Simulation summary

| formula | space group | case | functional | result |
|---|---|---|---|---|
| cubic MgZrPdCu | F$\bar{4}$3m | - | r²SCAN | E$_f$ -0.43 eV per atom |
| orthorhombic MgHgBeS$_3$ | Imm2 | - | PBEsol | lowest zone-centre optic mode frequency (negative when imaginary) 37.60 cm-1 |
| zinc metasilicate ilmenite | - | -2.25% uniaxial strain along [1-100] | rigid-ion Morse (force field) | E(ε) − E(0) 3.797 meV/atom; uniaxial stress (tension positive) -6.311 GPa |
| NaLuS2 | R-3m | - | CAM-B3LYP | calculated energy band gap 6.12 eV |